Simulation summary

crystal  symmetry  theory  result
tetragonal Mn2SnSe4  I-42m  DFT (r2SCAN)  frequency of the lowest Γ-point optical mode (negative values denote imaginary frequencies) 60.80 cm-1
hexagonal Mn5Ge  P-62m  hybrid DFT (HSE06)  electronic DOS in a window of about ±0.2 eV centered on the Fermi energy 0.444 states/eV per atom